When lithium bismuth sulfide (Li3BiS3) in R-3, No. 148 is calculated with r2SCAN meta-GGA, the energy above the ground-state hull is 31 meV/atom, the cohesive energy of the solid is 3.37 eV per atom, the ρ_calc is 3.78 g/cm^3 and the DFT+SOC formation energy is -1.049 eV per atom.